{"formula": "BaZn2O3", "sg": "Cmc21", "case": "wavelength: 193, thickness: 2000, diameter: 80, bias: 5, gap: HSE06, bands: semilocal", "xc": "a photodiode's simulation (drift-diffusion, with HSE06's gap and AMSET on r2SCAN's bands)", "bandwidth (BW) as a photodiode [GHz]": 4.59, "photodiode quantum efficiency (QE) at 193 nm [%]": 100, "bandwidth × quantum efficiency [GHz]": 4.59, "J_sat [A/cm²]": 384.0}
{"formula": "BaSn3S4", "sg": "Pm", "xc": "a photodiode's simulation (drift-diffusion, with HSE06's gap and carriers and r2SCAN+rVV10's spectrum)", "bandwidth (BW) as a photodiode [GHz]": 4.54, "bandwidth × quantum efficiency [GHz]": 4.37, "J_sat [A/cm²]": 1000.9, "photodiode quantum efficiency (QE) at 980 nm [%]": 96}
{"formula": "tribarium silicate", "sg": "#140", "xc": "a photodiode's simulation (drift-diffusion, with HSE06's gap and AMSET on r2SCAN's bands)", "bandwidth (BW) as a photodiode [GHz]": 0.23, "bandwidth × quantum efficiency [GHz]": 0.23, "J_sat [A/cm²]": 41.1, "photodiode quantum efficiency (QE) at 193 nm [%]": 100}
{"formula": "TlBiP2Se6", "sg": "#14", "case": "wavelength: 355, thickness: 2000, diameter: 50, bias: 3, gap: HSE06, bands: semilocal", "xc": "a photodiode's simulation (drift-diffusion, with HSE06's gap and AMSET on r2SCAN's bands)", "bandwidth (BW) as a photodiode [GHz]": 0.32, "photodiode quantum efficiency (QE) at 355 nm [%]": 100, "bandwidth × quantum efficiency [GHz]": 0.32, "J_sat [A/cm²]": 28.0}
{"formula": "Ag2Ga2TeSe3", "sg": "#5", "xc": "a photodiode's simulation (drift-diffusion, with HSE06's gap and carriers and r2SCAN+rVV10's spectrum)", "bandwidth (BW) as a photodiode [GHz]": 28.31, "bandwidth × quantum efficiency [GHz]": 4.41, "J_sat [A/cm²]": 8175.2}
{"formula": "Mg2CdO3", "sg": "#164", "xc": "a photodiode's simulation (drift-diffusion, with HSE06's gap and AMSET on r2SCAN's bands)", "remark": "for evenly absorbed light, since the calculation absorbs none", "bandwidth (BW) as a photodiode [GHz]": 10.15, "J_sat [A/cm²]": 4461.7}
{"formula": "La2MoO6", "sg": "#142", "xc": "a photodiode's simulation (drift-diffusion, with HSE06's gap and AMSET on r2SCAN's bands)", "bandwidth (BW) as a photodiode [GHz]": 0.24, "bandwidth × quantum efficiency [GHz]": 0.24, "J_sat [A/cm²]": 23.8, "photodiode quantum efficiency (QE) at 248 nm [%]": 100}
{"formula": "trigonal yttrium oxide fluoride", "xc": "a photodiode's simulation (drift-diffusion, with HSE06's gap and AMSET on r2SCAN's bands)", "remark": "for evenly absorbed light, since the calculation absorbs none", "bandwidth (BW) as a photodiode [GHz]": 0.75, "J_sat [A/cm²]": 273.1}
{"formula": "BaAg4Te3", "sg": "Cmcm", "case": "wavelength: 850, thickness: 1500, diameter: 30, bias: 3, gap: HSE06, bands: hse06, electron mobility: 250, hole mobility: 35", "xc": "a photodiode's simulation (drift-diffusion from r2SCAN+rVV10 and HSE06, with an input set by hand)", "remark": "with an input set by hand", "bandwidth (BW) as a photodiode [GHz]": 11.23, "photodiode quantum efficiency (QE) at 850 nm [%]": 100, "bandwidth × quantum efficiency [GHz]": 11.22, "J_sat [A/cm²]": 1277.2}
{"formula": "Zr3SnO8", "sg": "#215", "xc": "a photodiode's simulation (drift-diffusion, with HSE06's gap and AMSET on r2SCAN's bands)", "bandwidth (BW) as a photodiode [GHz]": 1.98, "bandwidth × quantum efficiency [GHz]": 1.98, "J_sat [A/cm²]": 933.5, "photodiode quantum efficiency (QE) at 193 nm [%]": 100}
{"formula": "Rb2S", "sg": "Pnma", "case": "wavelength: 266, thickness: 1000, diameter: 30, bias: 2, gap: G0W0, bands: semilocal", "xc": "a photodiode's simulation (drift-diffusion, with G0W0's gap and AMSET on r2SCAN's bands)", "bandwidth (BW) as a photodiode [GHz]": 5.08, "photodiode quantum efficiency (QE) at 266 nm [%]": 100, "bandwidth × quantum efficiency [GHz]": 5.08, "J_sat [A/cm²]": 592.8}
{"formula": "NaTl3Th2Te6", "sg": "#12", "xc": "a photodiode's simulation (drift-diffusion, with HSE06's gap and AMSET on r2SCAN's bands)", "bandwidth (BW) as a photodiode [GHz]": 1.15, "bandwidth × quantum efficiency [GHz]": 0.47, "J_sat [A/cm²]": 358.1, "photodiode quantum efficiency (QE) at 530 nm [%]": 41}
{"formula": "RbDyO2", "sg": "#166", "xc": "a photodiode's simulation (drift-diffusion, with HSE06's gap and AMSET on r2SCAN's bands)", "bandwidth (BW) as a photodiode [GHz]": 6.40, "bandwidth × quantum efficiency [GHz]": 6.40, "J_sat [A/cm²]": 1092.3, "photodiode quantum efficiency (QE) at 213 nm [%]": 100}
{"formula": "InSe3", "sg": "P1", "xc": "a photodiode's simulation (drift-diffusion, with HSE06's gap and carriers and r2SCAN+rVV10's spectrum)", "remark": "for evenly absorbed light, since the calculation absorbs none", "bandwidth (BW) as a photodiode [GHz]": 0.53, "J_sat [A/cm²]": 80.0}
{"formula": "CuGa2AsS2", "sg": "#119", "case": "wavelength: 355, thickness: 2000, diameter: 50, bias: 3, gap: HSE06, bands: hse06", "xc": "a photodiode's simulation (drift-diffusion, with HSE06's gap and carriers and r2SCAN+rVV10's spectrum)", "bandwidth (BW) as a photodiode [GHz]": 15.69, "photodiode quantum efficiency (QE) at 355 nm [%]": 100, "bandwidth × quantum efficiency [GHz]": 15.69, "J_sat [A/cm²]": 739.7}
{"formula": "scheelite-type silver pertechnetate", "sg": "#88", "xc": "a photodiode's simulation (drift-diffusion, with HSE06's gap and AMSET on r2SCAN's bands)", "bandwidth (BW) as a photodiode [GHz]": 1.22, "bandwidth × quantum efficiency [GHz]": 1.22, "J_sat [A/cm²]": 92.5, "photodiode quantum efficiency (QE) at 193 nm [%]": 100}